Computed values

| formula | symmetry | case | theory | remark | defect formation energy [eV] |
|---|---|---|---|---|---|
| InAl4P4As | Imm2, orthorhombic | neutral point defect In_Al (site 3 of 4), 30-atom cell, from the pure elements | TM | doubtful: it includes the strain energy of another functional's geometry | 0.66 |
| La14InSn | P4/mmm, tetragonal | neutral point defect V_La (site 4 of 5), 32-atom cell, from the pure elements | HSE06 | doubtful: it includes the strain energy of another functional's geometry | 1.48 |
| Y8P3S4 | C2/m | neutral P vacancy (site 2 of 2), 30-atom cell, from the pure elements | vdW-DF3-opt1 | doubtful: it includes the strain energy of another functional's geometry | 3.87 |
| La3PtSi3 | P-1, triclinic | neutral point defect V_Si (next to 2 Si), 28-atom cell, from the pure elements | HSE06 | doubtful: it includes the strain energy of another functional's geometry | 2.51 |